First-principles data

We ran HSE06 on the oxygen vacancy neighboring tin substituting for hafnium in monoclinic HfO₂ (charge +1, spin 1/2, on the O site with 3 Hf at a mean 2.08 Å, about C1 symmetry, nucleus: O with 2 Hf at 2.01 to 2.07 Å and 1 Sn at 2.17 Å, 2.17 Å from the atom with the most spin) (remark: this charge is never the stable one) and found that its a_iso(¹⁷O) is -58.3 MHz, its oxygen-17 anisotropic hyperfine constant b, defined by A∥ = a + 2b is -18.1 MHz, its electric quadrupole interaction constant eQV_zz/h of O-17 is -2.58 MHz, its asymmetry parameter of the electric-field-gradient (EFG) tensor is 0.80, its Voronoi spin population of the atom is 0.116 electrons and its l = 0 projected spin population in the atom's PAW sphere is 0.007 electrons.
We ran harmonic transition-state theory on optB88-vdW//rev-vdW-DF2 on the reaction CH2NH2* → CHNH2* + H* on Ru/Si-terminated CsCl-type RuSi(110) (remark: the same calculation in rev-vdW-DF2 missed its lab check on barriers) and found that its log10(kf/s⁻¹) at 200 °C is 5.1, its log10(kf/s⁻¹) at 300 °C is 6.3, its log10(kf/s⁻¹) at 400 °C is 7.3 and its base-10 logarithm of the per-site reverse rate constant in s⁻¹ at 300 °C and unit coverages is 6.9.
When the reaction O-H* + SiH3(NiPr2) → O-SiH3* + HNiPr2 (first ligand exchange) on hydroxylated wz-ZnO(0001) with 5.6 bridging OH per nm² (surface supercell of 1.08 nm²) is calculated with transition-state theory on rev-vdW-DF2//r2SCAN+rVV10 (remark: r2SCAN+rVV10 missed its lab check on barriers; a barrierless path may exist; other bonds change too; the polar slab has an unscreened field; the products lie above the transition state), the log10 of the surface reaction rate constant in s⁻¹, starting from the adsorbed state, at 100 °C is 11.3, the log10 of the surface reaction rate constant in s⁻¹, starting from the adsorbed state, at 200 °C is 11.6, the log10 of the surface reaction rate constant in s⁻¹, starting from the adsorbed state, at 300 °C is 11.8 and the log10 of the surface reaction rate constant in s⁻¹, starting from the adsorbed state, at 400 °C is 12.0.
When the etch step HCl(g) → Cl (on 3 Cu) + H (on 3 Cu) (HCl breaking its H-Cl bond) on bare Cu(111) (0.88 nm² cell) is calculated with r2SCAN+rVV10 (remark: not checked against measurements), the E(TS) − E(adsorbed state) is 0.14 eV, the energy of the transition state relative to the isolated reactants is -0.10 eV, the reverse reaction barrier is 1.55 eV and the overall energy barrier (largest energy rise from any state to any later state) is 0.14 eV.
We ran rev-vdW-DF2//r2SCAN+rVV10 on the reaction Al* + TMEDA(g) → Al(TMEDA)* (TMEDA = tetramethylethylenediamine) at a top Al atom (originally bonded to 3 F and 3 O) on fluorinated α-phase Al₂O₃(0001) with 10.2 F per square nanometre (on a reconstructed surface, cell area 1.37 nm²) (remark: not checked against measurements; the starting site has a lower form; the surface has many rebuilt forms, and lower ones may exist) and found that its reaction energy of the ligand's uptake is -2.16 eV.
We ran r2SCAN on the Zr adatom on the Al/Zr-terminated (001) surface of CrB-type ZrAl (unreconstructed) (remark: not checked against measurements; its lowest form is Zr on Al's site plus Al adatom; a lower path may exist; may include the magnetism of the slab's underside; uses lower magnetic states in which it wasn't relaxed; this ideal face wouldn't be stable in equilibrium) and found that its Vineyard frequency prefactor, [100] crossing hop is 63 THz and its TS imaginary frequency, magnitude, across [100] is 1.8 THz.
We ran HSE06 ΔSCF on r2SCAN+rVV10 geometries on a surface Y atom (bonded to 5 O, and to Cl of the adsorbate; 1.1 Å below the adsorbate-free surface's top heavy atom) beside reacted MoO2Cl2 (split into ClMoO2 (on O and Y) and Cl (on Y)) on bare bixbyite Y2O3(111) (coverage 0.52 per nm²) (remark: its lab check passed, but had no case like this; its calibration, in a metal, may not carry over; other products may be lower; less sure for a transition metal in a compound) and found that its Y 3d5/2 core ionization energy (relative to the vacuum level of the surface with no adsorbate, calibrated using one experimental peak) is 161.64 eV.
When rock salt AlN with Mg on 4.17% of the cation sites and V on 2.08% of the cation sites (stress-free, one quasi-random Al45Mg2VN48 cell) is calculated with LDA (remark: the same calculation in r2SCAN+rVV10 missed its lab check), the energy relative to the wurtzite phase is 164.2 meV per formula unit.
When the reaction Mo(NMe2)4 → C8H23MoN4* + H* (by C-H scission; Mo(NMe2)4 = tetrakis(dimethylamido)molybdenum) on bare Mo(110) slab (supercell area of 1.12 nm²) is calculated with r2SCAN+rVV10 (remark: this method missed its lab check on barriers; other bonds change too; the adsorbed molecule has a nearly broken bond), the surface reaction barrier starting from the adsorbed state is 0.38 eV.
When iron substituting for zirconium in monoclinic ZrO₂ is calculated with HSE06, the Fe–O nearest-neighbour bond length for charge +2 is 1.80 Å, the Fe dopant offset from the lattice site at q = +2 is 0.40 Å, the Fe–O nearest-neighbour bond length for charge 0 is 1.78 Å, the Fe dopant offset from the lattice site at q = 0 is 0.34 Å, the Fe–O nearest-neighbour bond length for charge -1 is 1.95 Å and the Fe dopant offset from the lattice site at q = -1 is 0.13 Å.
We ran optB88-vdW//rev-vdW-DF2 on the reaction Si2* → 2 Si* on Si-terminated TaSi2(10-12) (remark: the same calculation in rev-vdW-DF2 missed its lab check; the surface itself rearranges; the saddle has no imaginary mode on a rigid slab) and found that its activation energy from the adsorbed reactant is 0.73 eV.
We ran HSE06 on r2SCAN geometries on 4H-SiC (P63mc) with P on 2.78% of the C sites (1.3×10²¹ cm⁻³) (periodic array of neutral dopants, site beside 4 Si (hexagonal), at the undoped r2SCAN lattice, site symmetry 3m, no spin-orbit coupling) (remark: not checked against measurements; another form is close in energy, and other methods may prefer it) and found that its carrier group velocity at the Fermi surface divided by that of the pristine host band, corrected for the array's zone folding is 1, its Fermi-surface spectral weight of the unfolded band is 93 %, its P character of the band at the Fermi surface is 3.3 % and its projected weight of the undoped band on the atom to be replaced, at the Fermi surface is 0.7 %.